Simulation summary

| Crystal | Symmetry | Case | Functional | Remark | Result |
|---|---|---|---|---|---|
| C4H12Pb | Pnma | - | r2SCAN+rVV10 | doubtful | direction-averaged hole mass mh (harmonic mean) 4.215 m_0 |
| NiPtO4 | P-3m1 | -3% uniaxial strain along [0001] | rVV10 | doubtful: the gap is so narrow that the bands may be inverted | direction-averaged hole mass mh (harmonic mean) 2.151 m_0 |
| scheelite-type lutetium orthovanadate | I41/a | +2.25% shear strain between [001] and [100] | EV93 | - | direction-averaged hole mass mh (harmonic mean) 2.259 m_0 |
| Y2SSe2 | C2/m | - | DFT (PBEsol) | - | direction-averaged hole mass mh (harmonic mean) 0.515 m_0 |
| C4H8N2O2Se | P-1 | at 4.5 GPa | rVV10 | - | direction-averaged hole mass mh (harmonic mean) 2.490 m_0 |
| SnMg4SiO8 | P3m1 | -2% uniaxial strain along [1-100] | DFT (r2SCAN) | - | direction-averaged hole mass mh (harmonic mean) 3.935 m_0; E(ε) − E(0) 1.702 meV per atom; applied uniaxial stress (σ > 0 for tension) -2.507 GPa |
| ZrTeHI | R3m | - | r2SCAN+rVV10+SOC | - | direction-averaged hole mass mh (harmonic mean) 0.594 m_0 |
| Li6PO5F | F-43m | - | DFT (r2SCAN) | doubtful | direction-averaged hole mass mh (harmonic mean) 4.447 m_0 |